Within DFT-r2SCAN, Ti₂AlN (P6₃/mmc) (MAX structure, stretched along [2-1-10] with every other stress component held at zero) (remark: not checked against measurements; approximate; only a few wavevectors were tested) is found to have a σ_true at first loss of stability (by phonon softening) of 31.4 GPa and a tensile engineering strain at first instability of 18.6 %.